According to HSE06 + one-dimensional multiphonon theory, the (V$_{\mathrm{O}}$ + H$_{\mathrm{i}}$) complex in monoclinic IGZO (space group P2/m) (ordered cation arrangement, at the O site with 3 In and 1 Zn nearest neighbours, mean distance 2.12 Å, net magnetization 1 μB in charge state +2 and 0 μB in charge state +1, metastable structure in charge state +1) (remark: one charge is never the lowest (negative U); the pair isn't bound at some charges; one vibration describes it poorly; near or past the s-wave limit, so it only shows fast capture; such values missed their lab check badly, and real capture can be far faster) has a σ$_n$(T = 300 K) for direct multiphonon capture of an electron at a defect of charge +2 of 1.4e-11 cm², a σ$_n$(T = 150 K) for direct multiphonon capture of an electron at a defect of charge +2 of 3.2e-11 cm², a σ$_n$(T = 450 K) for direct multiphonon capture of an electron at a defect of charge +2 of 8.6e-12 cm², an electron trapping coefficient at 300 K via direct multiphonon emission, trap charge state +2 prior to capture of 0.00034 cm³/s and a local Arrhenius activation energy of the electron-capture cross-section σ$_n$ at about 300 K, trap charge +2 before capture of -0.03 eV.